Within LDA, a neutral Ca vacancy in CaCo2P2 (space group I4/mmm) (25-atom cell) is found to have a D(E) averaged from about 0.4 eV below to about 0.4 eV above EF of 0.710 states/eV per atom, a degree of spin polarisation around EF of 4.63 %, a net μ_spin per cell of 4.976 μB and a largest local magnetic moment (spin contribution) of 0.474 μB.
Within r²SCAN, a germanium-for-aluminum substitution (next to 9 Al and 3 Cu) in Cu₄Al₃ (space group R3̄m, #166) (8.33% Ge) is found to have a D(E) averaged from about 0.4 eV below to about 0.4 eV above EF of 0.293 states/eV per atom.
Within LDA, a phosphorus-for-carbon substitution in rocksalt HfC (space group Fm3̄m, #225) (1 in 16) is found to have a D(E) averaged from about 0.4 eV below to about 0.4 eV above EF of 0.160 states/eV per atom.
A lead-for-silver substitution (site 1 of 2) in Ag₃Sb (space group Pmmn, #59) (16.7% Pb) was studied in PBEsol, where its D(E) averaged from about 0.4 eV below to about 0.4 eV above EF equals 0.313 states/eV per atom.
BaFe₂Al₉ (space group P6/mmm, #191) was studied in LAK, where its D(E) averaged from about 0.4 eV below to about 0.4 eV above EF equals 0.569 states/eV per atom.
rocksalt ScN was studied in PBE, where its D(E) averaged from about 0.4 eV below to about 0.4 eV above EF equals 0.035 states/eV per atom, its polycrystalline shear modulus in the Voigt-Reuss-Hill approximation equals 154.9 GPa, its E_VRH equals 369.0 GPa, its elastic constant C11 equals 383.3 GPa, its elastic constant C12 equals 107.3 GPa and its elastic constant C44 equals 167.3 GPa.
Within AM05, WMoN2 (space group Cm) is found to have a D(E) averaged from about 0.4 eV below to about 0.4 eV above EF of 0.455 states/eV per atom.
Within LDA, an iron-for-cobalt substitution in YCoGa₅ (space group P4/mmm, #123) (1 in 4) is found to have a D(E) averaged from about 0.4 eV below to about 0.4 eV above EF of 0.365 states/eV per atom.
Within GFN1-xTB (tight binding), a phosphorus-for-selenium substitution (next to 3 Ti) in TiMoS₂Se₂ (space group P3m1, #156) (1 in 8) (remark: doubtful: it relaxed to a cell whose proportions differ from the given one's by over 8%) is found to have a D(E) averaged from about 0.4 eV below to about 0.4 eV above EF of 0.516 states/eV per atom.
Neutral antisite carbon on the silicon sublattice (site 1 of 2) in NbSi₂C₃ (space group P3m1, #156) (24-atom cell) was studied in SCAN, where its D(E) averaged from about 0.4 eV below to about 0.4 eV above EF equals 0.251 states/eV per atom.
A neutral silicon vacancy (next to 4 Mo, 5 Si and 1 Ta) in TaWMo₂Si₈ (space group Pmmm, #47) (24-atom cell) was studied in r²SCAN, where its D(E) averaged from about 0.4 eV below to about 0.4 eV above EF equals 0.318 states/eV per atom.
A neutral niobium vacancy in NbMoCN (space group P3m1, #156) (36-atom cell) was studied in revTPSS, where its D(E) averaged from about 0.4 eV below to about 0.4 eV above EF equals 0.293 states/eV per atom.
An yttrium-for-zirconium substitution in C15 ZrMo₂ (space group Fd3̄m, #227) (1 in 8) was studied in r²SCAN, where its D(E) averaged from about 0.4 eV below to about 0.4 eV above EF equals 0.613 states/eV per atom.
A neutral nitrogen vacancy (site 3 of 3) in Nb₂W₂CN₃ (space group Pm, #6) (24-atom cell) was studied in PBEsol, where its D(E) averaged from about 0.4 eV below to about 0.4 eV above EF equals 0.306 states/eV per atom.
Within PBE+D3, In substituting for Al in AlZn (space group P-6m2) (1 in 18) (remark: doubtful) is found to have a D(E) averaged from about 0.4 eV below to about 0.4 eV above EF of 0.317 states/eV per atom.
Within vdW-DF-cx, a lutetium-for-tantalum substitution in ordered Ta₀.₅Nb₀.₅S₀.₅Se₁.₅ (space group P3m1, #156) (1 in 4) is found to have a D(E) averaged from about 0.4 eV below to about 0.4 eV above EF of 0.571 states/eV per atom.
Within rev-vdW-DF2, Si₃C (space group Imm2, #44) is found to have a D(E) averaged from about 0.4 eV below to about 0.4 eV above EF of 0.120 states/eV per atom.
Within PBEsol, a sulfur-for-phosphorus substitution (next to 6 Ru and 3 Sc) in ScRuP (space group P6̄2m, #189) (16.7% S) is found to have a D(E) averaged from about 0.4 eV below to about 0.4 eV above EF of 0.432 states/eV per atom.
A platinum-for-gold substitution in PdAu (space group R3̄m, #166) (under +1% of biaxial strain in the (0001) plane ({111} on the underlying cubic axes), 6.25% Pt) was studied in LDA (remark: doubtful), where its D(E) averaged from about 0.4 eV below to about 0.4 eV above EF equals 0.748 states/eV per atom.
ordered Hf₀.₅Ti₀.₅S₀.₅Se₁.₅ (space group Pm, #6) was studied in PBE, where its D(E) averaged from about 0.4 eV below to about 0.4 eV above EF equals 0.223 states/eV per atom.
Within optB88-vdW, ordered Ga₀.₅Al₀.₅ (space group Aem2, #39) is found to have a D(E) averaged from about 0.4 eV below to about 0.4 eV above EF of 0.209 states/eV per atom.
A sheet of TaSnSe4 was studied in PBEsol, where its D(E) averaged from about 0.4 eV below to about 0.4 eV above EF equals 0.342 states/eV per atom.
Within PBE, Hf₅CP₄ (space group I4/m, #87) is found to have a D(E) averaged from about 0.4 eV below to about 0.4 eV above EF of 0.361 states/eV per atom.
Si6C5Ge (space group Cm) was studied in PBEsol, where its D(E) averaged from about 0.4 eV below to about 0.4 eV above EF equals 0.087 states/eV per atom.